First-principles data

crystal & space group & system & theory & remark & result & observed \\
\hline
t-ZrO2 & - & - & r²SCAN & - & highest zone-centre vibration of the computed cell 646.8 cm⁻¹ & - \\
tetragonal Ti2Ru3Al & P4/mmm & (001) in-plane biaxial strain of +3.6% & LDA & - & density of states within about 0.2 eV of the Fermi level 0.490 states/eV per atom & - \\
trigonal CuAlSe2 & P3m1 & - & HSE06 & - & calculated smallest direct gap 0.156 eV & CuAlSe2 (I-42d): band gap 2.67 eV (direct) \\
NiBi2 & C2/m & at 1.5 GPa & WC & - & density of states within about 0.2 eV of the Fermi level 0.449 states/eV per atom & - \\
orthorhombic CrB & - & +2.4% shear, axes [100] and [010] & HSE06 & - & density of states within about 0.2 eV of the Fermi level 0.411 states/eV per atom; mean Fermi velocity 4.966 10⁵ m/s; energy relative to the unstrained cell 3.611 meV/atom; shear stress 6.021 GPa & - \\
monoclinic Ti2MoC2 & Cm & - & r²SCAN & - & lattice constant a 5.269 Å; lattice constant b 3.042 Å; lattice constant c 7.467 Å; density 6.158 g/cm³; mean distance to the nearest neighbour 2.111 Å; mean distance from Mo to its 3 nearest neighbours 2.101 Å & - \\
Ca2ZnSn & P4/mmm & - & PET-OMat-S (machine-learned potential) & - & elastic constant C44 32.79 GPa; Poisson's ratio (Hill average) 0.204; longitudinal speed of sound in a polycrystal 4.074 km/s; transverse speed of sound in a polycrystal 2.484 km/s; elastic Debye temperature 272.4 K & - \\
Ca2TaO4 & I4/mmm & at 2 GPa & TM & - & volume 13.4 Å³/atom & - \\
orthorhombic In2Ga2AlP5 & Imm2 & - & PET-OMAD-S+D3(BJ) (machine-learned potential) & - & volume 21.6 Å³/atom & - \\
alpha-Bi2SeO5 & Aem2 & +1.6% uniaxial deformation along [001] & r2SCAN+D3(BJ) & - & energy relative to the unstrained cell 1.129 meV/atom; uniaxial stress, positive in tension 1.433 GPa & - \\
tetragonal Sc2Au3Cu & P4mm & - & PBEsol & - & volume 17.1 Å³/atom & - \\
CaGeO3 perovskite & Pnma & - & TASK & - & calculated band gap 3.40 eV & - \\
orthorhombic Au3SeF2 & Immm & - & HISS & - & calculated band gap 0.00 eV & - \\
tetragonal Sr2MgO2ClBr & I4mm & - & PBEsol & without LO-TO splitting & highest zone-center phonon frequency 543 cm-1 & - \\
trigonal SnVSe2Te2 & P3m1 & - & r2SCAN+rVV10 & - & lowest optical phonon at the zone centre (negative if imaginary) 12.19 cm⁻¹ & - \\
VW2N3 & Cm & - & r²SCAN & - & volume 9.7 Å³/atom & - \\
CsTlLi2Sn2S4 & Cm & - & PBEsol & doubtful & mean electron effective mass 0.54 m_e & - \\
Zr6In2N & Fm-3m & - & WC & - & density of states within about 0.2 eV of the Fermi level 1.163 states/eV per atom & - \\
tetragonal HfPb2 & P4/nmm & - & r²SCAN & - & density of states within about 0.2 eV of the Fermi level 0.651 states/eV per atom & - \\
monoclinic Ag2ZnSiS2Te2 & C2 & - & HSE06 & - & volume 25.2 Å³/atom & - \\
orthorhombic InSbS3 & Cmc21 & - & TASK & - & calculated band gap 1.29 eV & - \\
tetragonal Ag2ScBO4 & I-4 & +2.4% shear, axes [100] and [001] & CAM-B3LYP & - & calculated band gap 5.55 eV & - \\
ZrCoGe2Si2 & R3m & - & PBEsol & - & calculated band gap 0.00 eV & - \\
orthorhombic Ga2BiSbO8 & Cmmm & - & HSE06 & - & calculated band gap 1.84 eV & - \\